According to r²SCAN+rVV10, ZnGe2B12 (Pnma, #62) has an enthalpy of formation of 0.01 eV atom⁻¹.
At the r²SCAN+U level, the praseodymium vanadium oxide PrVO4 (I4_1/a, #88) shows an enthalpy of formation of -3.15 eV atom⁻¹.
At the HSE06 level, the copper titanium niobium oxide Cu2Ti3Nb2O12 (P-1, #2) (non-spin-polarized) shows an enthalpy of formation of -2.57 eV atom⁻¹.
At the r2SCAN level, half-Heusler LuNiBi shows an enthalpy of formation of -0.69 eV atom⁻¹.